First-principles data

InGa3Al2N6 (space group #6), +1% uniaxial strain along [010] by r²SCAN -> electron band mass 0.20 m_0
GeSi2N4 (space group P21/m), +1.5% biaxial strain in the (001) plane by GGA-PBEsol -> electron band mass 0.41 m_0
ordered Ge0.2Si0.8C (space group #160) by GFN1-xTB (tight binding) -> electron band mass 0.64 m_0
ordered Na0.5Li0.5NbO3 (space group #146), +0.75% shear strain between [0001] and [11-20] by GGA-PBEsol -> electron band mass 1.23 m_0
ordered Sn0.25Ge0.75S0.25Se0.75 (space group #6), +3% uniaxial strain along [001] by LDA -> electron band mass 0.24 m_0
Rb3TaNb2O9 (space group #8) by GGA-PBEsol -> electron band mass 0.71 m_0
ordered AlP0.25Sb0.75 (space group #38), on the lattice of Ga4PSb3 by GGA-PBE -> electron band mass 0.13 m_0
GaN (space group #194) by LDA -> electron band mass 0.21 m_0; vs measured: GaN (P63mc): electron mass = 0.2 m_e
ordered W0.5Mo0.5SSe (space group #187), +1.5% uniaxial strain along [1-100], other dimensions held by LDA (remark: doubtful) -> electron band mass 0.37 m_0
Li2BiNbO6 (space group #146) by r²SCAN -> electron band mass 0.69 m_0
ordered MoS1.5Se0.5 (space group #156), +3% biaxial strain in the (0001) plane, other dimensions held by PBE+D3(BJ) -> electron band mass 0.59 m_0
Ba2ZrSnO6 (space group P4/mmm), -3% uniaxial strain along [001] by GGA-PBE -> electron band mass 0.33 m_0
Sr3Bi2O8 (space group #166) by WC -> electron band mass 0.22 m_0
Hg4SbB3O10 (space group Cm) by PBE+D4 -> electron band mass 1.12 m_0
NaLiS2 (space group P63/mmc) by RPBE -> electron band mass 0.42 m_0
Al3As2Sb (space group #156) by PBEsol+D3(BJ) (remark: doubtful) -> electron band mass 0.10 m_0